With HSE06, we obtain for a nanosheet of Sn$_{4}$S$_{3}$O (remark: doubtful: it includes the strain energy of another functional's geometry) an alloy formation energy referenced to the corresponding SnO and SnS sheets of 47.17 meV atom⁻¹.

With PBEsol, we obtain for a sheet of Sn2SO (remark: doubtful: the cell and its end members may not have kept one structure) an alloy formation energy referenced to the corresponding SnO and SnS sheets of 109.8 meV atom⁻¹.